[r²SCAN on r²SCAN+rVV10 geometries] slab model of the orthorhombic Pca21 ZrO2 (111) surface (free-standing, 6 cation layers), P ∥ c, 1 OH⁻ (positive face) and 1 H⁺ (negative face) per 46 Å² cell, with 2 La in place of Zr and 1 missing O, dopants in the −P face's outermost cation layer (remark: the same calculation in r2SCAN+rVV10 missed its lab check; includes a lasting rearrangement of the host; the doped film is only metastable with the dopants in the middle): E_seg vs. slab center (negative favors segregation) = -1.058 eV per La